First-principles data

| formula | space group | system | functional | remark | result |
|---|---|---|---|---|---|
| CMgSeSn | R3m | -1.6% [11-20] uniaxial strain | RPBE | - | strain energy per atom 1.231 meV/atom; uniaxial tensile stress (negative in compression) -1.093 GPa |
| Ni6InAs | P4/mmm | +2.4% biaxial strain in the (100) plane | PBEsol | - | strain energy per atom 7.982 meV/atom; average in-plane stress (σ_xx + σ_yy)/2 (tensile > 0) 4.485 GPa |
| rock-salt AgCl | Fm-3m | -1.5% biaxial strain in the (110) plane | MACE-MPA-0 (machine-learned potential) | - | strain energy per atom 0.855 meV/atom; average in-plane stress (σ_xx + σ_yy)/2 (tensile > 0) -0.406 GPa |
| bismuth chloride | - | ultrathin sheet, in-plane strain: +1.2%, biaxial | PBEsol | - | strain energy per atom 0.527 meV/atom; average in-plane stress σ_2D (+ tensile, − compressive) 0.211 N/m |
| CrN2Ti | P4/mmm | under biaxial strain of -2.4% in the (110) plane | PBEsol | doubtful | strain energy per atom 24.37 meV/atom |
| AuBiNb2O6 | Pmm2 | under biaxial strain of -1.5% in the (100) plane | PET-MAD-S 1.6 (machine-learned potential) | - | strain energy per atom 2.621 meV/atom; average in-plane stress (σ_xx + σ_yy)/2 (tensile > 0) -2.136 GPa |
| ZrSi2O6 | C222 | -1.2% biaxial strain in the (001) plane | SevenNet-0 (machine-learned potential) | - | strain energy per atom 1.490 meV/atom; average in-plane stress (σ_xx + σ_yy)/2 (tensile > 0) -1.121 GPa |
| MnRbTe2 | I-4m2 | +3% biaxial strain in (001), no Poisson relaxation | PET-OMat-S (machine-learned potential) | - | strain energy per atom 8.050 meV/atom; average in-plane stress (σ_xx + σ_yy)/2 (tensile > 0) 1.158 GPa |
| Cu2S4ZnZr | I-42m | -1.5% [001] uniaxial strain | PBEsol | - | strain energy per atom 0.550 meV/atom; uniaxial tensile stress (negative in compression) -0.563 GPa |
| Ta2O5 | Pmmn | +2.4% biaxial strain in the (001) plane, other dimensions held | PBEsol | - | strain energy per atom 26.51 meV/atom; average in-plane stress (σ_xx + σ_yy)/2 (tensile > 0) 12.45 GPa |
| HfZrNb2O8 | P2/m | +3% uniaxial strain along [010] | PET-OMAD-S (machine-learned potential) | - | strain energy per atom 6.334 meV/atom; uniaxial tensile stress (negative in compression) 6.467 GPa |
| Mn3Ni2PtSb3 | P3m1 | under biaxial strain of -1% in the (0001) plane | SevenNet-0 (machine-learned potential) | - | strain energy per atom 1.347 meV/atom; average in-plane stress (σ_xx + σ_yy)/2 (tensile > 0) -1.162 GPa |
| PbS2Se2Sn3 | - | ultrathin sheet, in-plane strain: +3%, biaxial | PBEsol | - | strain energy per atom 12.46 meV/atom; average in-plane stress σ_2D (+ tensile, − compressive) 1.484 N/m |
| AlB4N5 | R3m | under biaxial strain of +1% in the (10-10) plane | PET-MAD-S 1.6 (machine-learned potential) | - | strain energy per atom 3.464 meV/atom; average in-plane stress (σ_xx + σ_yy)/2 (tensile > 0) 7.948 GPa |
| ordered AlP0.5As0.5 | Pm | uniaxial ε_[010] = +1.6%, ε_⊥ = 0 | GFN1-xTB (tight binding) | - | strain energy per atom 1.991 meV/atom; uniaxial tensile stress (negative in compression) 1.824 GPa |
| Bi2Sb4Se6Te3 | - | ultrathin sheet, in-plane strain: -1.2%, biaxial | PET-OMat-S (machine-learned potential) | - | strain energy per atom 1.923 meV/atom; average in-plane stress σ_2D (+ tensile, − compressive) -0.836 N/m |
| GeS | - | sheet, +2% biaxial strain in its plane | LAK | doubtful: it relaxed to a cell whose proportions differ from the given one's by over 8% | strain energy per atom 4.673 meV/atom; average in-plane stress σ_2D (+ tensile, − compressive) 0.846 N/m |
| rock-salt tin selenide | Fm-3m | +0.75% [001] uniaxial strain | PBE | - | strain energy per atom 0.569 meV/atom; uniaxial tensile stress (negative in compression) 0.863 GPa |
| ordered ZnSe0.5Te0.5 | R3m | under biaxial strain of -3% in the (0001) plane | PET-MAD-S 1.6 (machine-learned potential) | - | strain energy per atom 16.49 meV/atom; average in-plane stress (σ_xx + σ_yy)/2 (tensile > 0) -3.603 GPa |
| ordered InAs0.5P0.5 | P-4m2 | under biaxial strain of +1.2% in the (001) plane | r²SCAN | - | strain energy per atom 2.039 meV/atom; average in-plane stress (σ_xx + σ_yy)/2 (tensile > 0) 0.993 GPa |
| 4H-silicon carbide | P6_3mc | under biaxial strain of +1% in the (10-10) plane | PBE+D3(BJ) | - | strain energy per atom 3.551 meV/atom; average in-plane stress (σ_xx + σ_yy)/2 (tensile > 0) 5.345 GPa |
| CdPb2Sn3Te6 | P4/mmm | -1% [110] uniaxial strain | MACE-MPA-0 (machine-learned potential) | - | strain energy per atom 0.891 meV/atom; uniaxial tensile stress (negative in compression) -0.882 GPa |
| PtSSe | - | sheet, +1.6% biaxial strain in its plane | MS2 | - | strain energy per atom 6.006 meV/atom; average in-plane stress σ_2D (+ tensile, − compressive) 1.644 N/m |
| Hf2SnSiO8 | I-4m2 | +1.5% biaxial strain in the (100) plane | r²SCAN+D3(BJ)-ATM | - | strain energy per atom 6.014 meV/atom; average in-plane stress (σ_xx + σ_yy)/2 (tensile > 0) 5.246 GPa |
| Nb2AsP | Pc | -0.5% uniaxial strain along [100] | PET-OMAD-S (machine-learned potential) | - | strain energy per atom 0.420 meV/atom; uniaxial tensile stress (negative in compression) -1.584 GPa |
| alpha-germanium nitride | - | under biaxial strain of +2% in the (0001) plane | r²SCAN | - | strain energy per atom 10.76 meV/atom; average in-plane stress (σ_xx + σ_yy)/2 (tensile > 0) 7.221 GPa |
| Fe3PtNi4 | P4/mmm | +0.5% uniaxial strain along [001] | EAM (force field) | - | strain energy per atom 0.073 meV/atom; uniaxial tensile stress (negative in compression) 0.422 GPa |
| BiScO3 | Pnma | +3% uniaxial strain along [100] | SevenNet-l3i5 (machine-learned potential) | - | strain energy per atom 6.214 meV/atom; uniaxial tensile stress (negative in compression) 5.003 GPa |
| BaO6PbSn2 | Amm2 | under biaxial strain of -0.8% in the (001) plane | PET-OMat-S (machine-learned potential) | - | strain energy per atom 1.581 meV/atom; average in-plane stress (σ_xx + σ_yy)/2 (tensile > 0) -2.216 GPa |
| Mn6N2PtRu | P4/mmm | under biaxial strain of +1.5% in the (001) plane | MACE-MPA-0 (machine-learned potential) | - | strain energy per atom 4.053 meV/atom; average in-plane stress (σ_xx + σ_yy)/2 (tensile > 0) 3.688 GPa |
| GeSiO4 | P21212 | -1.2% biaxial strain in the (100) plane | rigid-ion Morse (force field) | - | strain energy per atom 4.830 meV/atom; average in-plane stress (σ_xx + σ_yy)/2 (tensile > 0) -7.432 GPa |
| ordered Hf0.5Ti0.5Si | P2_1/m | strained +1.12% in shear between [010] and [100] | CHGNet 0.3.0 (machine-learned potential) | - | strain energy per atom 0.258 meV/atom; shearing stress (τ) 0.452 GPa |